Simulation summary

At the ωB97X-D3(BJ) level, the oxidative addition reaction Ir(CH2CHCH2)(CO)2 + CH4 → IrH(CH2CHCH2)(CH3)(CO)2 in the gas phase shows a Hirshfeld charge on Ir in the product of 0.13 e.

At the ωB97X-D3(BJ) level, the gas-phase oxidative addition IrCp + HCl → IrHCpCl shows a Hirshfeld charge on Ir in the product of 0.14 e.